Simulation summary

1. Bi2TeO6 in P21/c, #14, for T = 300 K: DFT (r2SCAN) heat-carrier mean free path (median) 30 nm, median group speed of heat-conducting phonon modes 1.8 km s⁻¹, median lifetime of heat-carrying phonons 14 ps
2. BaSnS2 in P21/c, #14, for T = 300 K: r²SCAN+rVV10 heat-carrier mean free path (median) 14 nm, median group speed of heat-conducting phonon modes 1.5 km s⁻¹, median lifetime of heat-carrying phonons 8.4 ps
3. PbGe(PO4)2 in C2/c, #15, for T = 600 K: DFT (r2SCAN) heat-carrier mean free path (median) 0.80 nm, median group speed of heat-conducting phonon modes 1.9 km s⁻¹, median lifetime of heat-carrying phonons 0.41 ps
4. L12 MnPt3, for T = 600 K: DFT (r2SCAN) heat-carrier mean free path (median) 9.3 nm, median group speed of heat-conducting phonon modes 1.9 km s⁻¹, median lifetime of heat-carrying phonons 4.4 ps